Computed values

AlBAs2 (space group #160)
functional: PBEsol
lattice parameter along the a axis: 3.678 angstrom
lattice parameter c: 18.62 angstrom
mass density: 4.286 g cm⁻³
average distance from each atom to its closest neighbor: 2.180 angstrom
minimum interatomic distance: 2.072 angstrom